Simulation summary

## amorphous SiO2 with 2.1 OSiMe3 and 2.1 OH per nm², recoil ejection of Si(CH3)3 from the surface, kick along the outward normal to the group Si(CH3)3 as a whole, which has 1 Si-O bond to the surface and whose Si lies 2.09 Å below the highest atom, 1.45 nm² cell at 0 K, one trajectory after a recoil of 11.59 eV
r2SCAN molecular dynamics results
remark: a learned potential made the glass
Si(CH3)3 center-of-mass kinetic energy along the surface normal at 104.8 fs: 1.36 eV
Si(CH3)3 center-of-mass kinetic energy along the surface normal at 133.3 fs: 1.11 eV